Computed values

Calculations on KSbBr6 (P42/m) with r²SCAN+rVV10 yield an effective mass of electrons of 0.92 m_0.
Calculations on CuCrHfSe4 (Imma) with DFT-HSE06 yield a calculated bandgap energy of 0.73 eV.
With r²SCAN+U, we obtain for VF3 (C2/c) a saturation magnetization of 0.46 T.
With DFT-r2SCAN, we obtain for MnGe2Te2F2 (P-4m2) an electron effective mass in the ab plane of 0.24 m_0 and an electron effective mass along c of 1.1 m_0.
Calculations on KLiHgTe2 (I-4m2) with r²SCAN+rVV10 yield an electron effective mass in the ab plane of 0.18 m_0 and an electron effective mass along c of 0.11 m_0.
With DFT-r2SCAN, we obtain for Dy3BeCrS7 (P63) an elastic constant C11 of 111 GPa, an elastic constant C12 of 27.2 GPa, an elastic constant C13 of 40.6 GPa, an elastic constant C33 of 128 GPa and an elastic constant C44 of 46.7 GPa.
Calculations on Ca3Pd3Ga2 (Cmcm) with DFT-r2SCAN yield an interband contribution to ε2 at 0.5 eV of 80, an interband contribution to ε2 at 0.75 eV of 61, an interband contribution to ε2 at 1 eV of 41, an interband contribution to ε2 at 1.25 eV of 28, an interband contribution to ε2 at 1.5 eV of 22 and an interband contribution to ε2 at 2 eV of 12.
With DFT-r2SCAN, we obtain for Sr2RhCu3As4 (P-4m2) an absorption cross section per unit volume of a small sphere in water from 400 to 700 nm of 25 μm²/μm³ and an absorption cross section per unit volume of a small sphere in water from 700 to 1350 nm of 6.6 μm²/μm³.
With r²SCAN+U shifted to the HSE06 gap, we obtain for SrVO3 (Cmcm) a refractive index na at 589 nm of 1.71, a refractive index for 589 nm light polarised parallel to the b-axis of 1.87 and a refractive index at 589 nm for light polarized along c of 1.81.
With r²SCAN+rVV10, we obtain for Ba3SnBr2 (Immm) a worst-axis resistivity scaling figure of merit ρ0 × λ of 386 ×10⁻¹⁶ Ω m².
With DFT-r2SCAN, we obtain for V12MnSi3 (Pmmm) a volume of 12.8 Å3/atom.
With DFT-r2SCAN, we obtain for Ca6Cu2Au (Immm) a N(EF) of 0.80 per eV per atom.
Calculations on Cs2LaNpS4 (P-3m1) with r²SCAN+rVV10 yield a volume of 31.3 Å3/atom.
Calculations on Zr2(PO4)3 (Pbcn) with DFT-r2SCAN yield a N(EF) of 0.44 per eV per atom.
Calculations on BiN3S4Cl4 (P-1) with r²SCAN+rVV10 yield an elastic constant C11 of 30.4 GPa, an elastic constant C12 of 6.0 GPa, an elastic constant C13 of 11.8 GPa, an elastic constant C22 of 25.9 GPa, an elastic constant C23 of 9.5 GPa and an elastic constant C33 of 26.1 GPa.
With DFT-r2SCAN, we obtain for Ag2SiF6 (C2/m) an E_f of -2.46 eV/atom.
Calculations on ordered YAuGe0.5Si0.5 (P-6m2) with DFT-r2SCAN yield a PDOS(EF) of yttrium 4d orbitals per eV per atom of Y of 0.74, a PDOS(EF) of gold 5d orbitals per eV per atom of Au of 0.045, a PDOS(EF) of germanium 4s orbitals per eV per atom of Ge of 0.007, a PDOS(EF) of germanium 4p orbitals per eV per atom of Ge of 0.15 and a PDOS(EF) of silicon 3p orbitals per eV per atom of Si of 0.13.
With r²SCAN+rVV10, we obtain for ThTcBr (R-3m) an E_f of -0.95 eV/atom.
With DFT-HSE06, we obtain for TlMoCl6 (R-3m) a largest absolute integrated magnetization in any Mo atomic sphere of 0.69 Bohr magnetons.
Calculations on ordered WTe0.5Se1.5 (P-6m2) with r²SCAN+rVV10 shifted to the HSE06 gap yield a calculated optical absorption onset relative to Eg of 0.40 eV, a photon energy at which the direct absorption coefficient reaches 10 μm⁻¹ of 1.84 eV, an absorption coefficient at 589 nm from direct transitions of 15 per μm and an ideal solar conversion efficiency of a 0.5 micron thick PV cell without phonon-assisted absorption of 22.3 %.
Calculations on BaAuSn3 (I4mm) with DFT-r2SCAN yield a 5p orbital population per Ba atom (occupied states) of 6.0, an occupied Ba 5p band center relative to the Fermi level of -14.39 eV, a 5d orbital population per Au atom (occupied states) of 9.6, an occupied Au 5d band center relative to the Fermi level of -5.25 eV, a 5s orbital population per Sn atom (occupied states) of 1.6 and an occupied Sn 5s band center relative to the Fermi level of -7.34 eV.
Calculations on NiVSe4 (Cm) with r²SCAN+rVV10 yield a Ni–Se nearest-neighbor distance of 2.39 angstrom and a V–Se nearest-neighbor distance of 2.46 angstrom.
Calculations on C9H6CoN6O2 (C2/m) with r²SCAN+rVV10 shifted to the HSE06 gap yield a photon energy at which the direct absorption coefficient reaches 1 μm⁻¹ of 3.19 eV, a calculated optical absorption onset relative to Eg of 0.08 eV, a photon energy at which the direct absorption coefficient reaches 10 μm⁻¹ of 4.96 eV, an absorption coefficient at 589 nm from direct transitions of 0.00 per μm and an ideal solar conversion efficiency of a 0.5 micron thick PV cell without phonon-assisted absorption of 2.6 %.
With DFT-r2SCAN, we obtain for Ca2LaZn (I4/mmm) an interband ε2 averaged over 800–2500 nm of 37.